Simulation summary

| Compound | Space group | System | Theory | Remark | Static dielectric constant |
|---|---|---|---|---|---|
| KTlH2Cl4 | I422 | - | DFT (PBEsol) | - | 13.9 |
| matlockite-type BaClF | P4/nmm, tetragonal | +3.6% shear strain between [001] and [110] | DFT (PBEsol) | - | 9.0 |
| AlNaS₂ | P4̄m2, tetragonal | - | GAM | - | 6.6 |
| ordered LiMg₀.₅Hg₀.₅F₃ | R3, rhombohedral | - | DFT (PBEsol) | - | 9.5 |
| RbAuS | Cmcm | - | DFT (PBEsol) | - | 9.3 |
| BaIn₂O₄ | P2₁/m, monoclinic | - | r2SCAN meta-GGA | - | 12.5 |
| AsAu₂InS₄ | P1, triclinic | - | DFT (PBEsol) | - | 13.7 |
| Br₂CaO₄ | Ccce, orthorhombic | - | BLYP+D3(BJ) | - | 7.0 |
| CaSiN2 | I-42d | - | DFT (PBEsol) | - | 14.9 |
| ordered IrBiSe₀.₂₅S₀.₇₅ | R3, rhombohedral | - | DFT (PBEsol) | doubtful | 32.0 |
| In₂SSe₂ | Imm2, orthorhombic | - | DFT (PBEsol) | doubtful | 13.1 |
| Lu3InC6N12 | R3 | - | DFT (PBEsol) | - | 9.1 |